Calculated properties

| crystal | space group | method | remark | formation enthalpy [eV/atom] |
|---|---|---|---|---|
| PbNiHf | F-43m | RPA@r2SCAN | - | -0.4 |
| RbKTeSe | P3m1 | PBEsol | - | -0.8 |
| K2I3Cl | P-1 | MS0 | doubtful: it includes the strain energy of another functional's geometry | -1.3 |
| ZnAuAgGeTe4 | I-4 | HSE06 | doubtful: it includes the strain energy of another functional's geometry | -0.2 |
| NaC2S2 | C2/m | PBEsol | - | -0.1 |
| elpasolite-type NaK2GaF6 | Fm-3m | PET-MAD-S 1.6 (machine-learned potential) | - | -3.1 |
| AlAuSe2 | I-42d | PBEsol+D4 | - | -0.4 |
| NbCo2Si2 | I4/mmm | LDA | - | -0.7 |
| AgAu2Mg3 | P4/mmm | SevenNet-l3i5 (machine-learned potential) | - | -0.5 |
| In4Sb3P | P-43m | PET-OMAD-S (machine-learned potential) | - | -0.1 |
| Ag2CuRbTeSe | Cm | HSE06 | - | -0.5 |
| InMg2Sr | F-43m | PBEsol | - | -0.2 |